Simulation summary

orthorhombic AsN [Cmc21], freestanding sheet, 2 layers | HSE06@PBE | conduction band minimum below the vacuum level: 3.08 eV
trigonal PtSeTe [P3m1], (11-20) face, 3.9 Å film | GGA-PBEsol (remark: doubtful) | conduction band minimum below the vacuum level: 4.05 eV